First-principles data

- B4GaP5 [Cm, monoclinic]: PBE mean bond length between the Ga site and its 4 nearest neighbours 2.279 Å
- ordered GaSe0.625S0.375 [Cm, monoclinic]: r2SCAN+D3(BJ) mean bond length between the Ga site and its 4 nearest neighbours 2.414 Å
- Ca2GaVO6 (calcium gallium vanadium oxide) [P21/c, monoclinic]: PBE mean bond length between the Ga site and its 4 nearest neighbours 1.953 Å
- Al3As4Ga5P4 [Cm, monoclinic]: PBEsol mean bond length between the Ga site and its 4 nearest neighbours 2.406 Å
- GaN2OTa [C2/m, monoclinic]: PBEsol mean bond length between the Ga site and its 4 nearest neighbours 1.995 Å
- GaI2NbP2 [P2/m, monoclinic]: PBE+D3(BJ) mean bond length between the Ga site and its 4 nearest neighbours 2.413 Å
- Ga8P7As [Cm]: r2SCAN mean bond length between the Ga site and its 4 nearest neighbours 2.371 Å
- Ga6SSe5 [Cm, monoclinic]: PBE+D3(BJ) mean bond length between the Ga site and its 4 nearest neighbours 2.451 Å
- GaAl2N3 [Cm]: PBE mean bond length between the Ga site and its 4 nearest neighbours 1.962 Å
- As2Ga4PSb [Cm, monoclinic]: PBEsol mean bond length between the Ga site and its 4 nearest neighbours 2.479 Å
- As2Ga6PSb3 [Pm, monoclinic]: PBEsol mean bond length between the Ga site and its 4 nearest neighbours 2.537 Å
- ordered GaAs0.75Sb0.25 [Cm, monoclinic]: r2SCAN mean bond length between the Ga site and its 4 nearest neighbours 2.507 Å
- CuGaSi2O6 [C2/c]: PBEsol mean bond length between the Ga site and its 4 nearest neighbours 1.836 Å
- ordered GaP0.75As0.25 [Cm, monoclinic]: PBEsol mean bond length between the Ga site and its 4 nearest neighbours 2.379 Å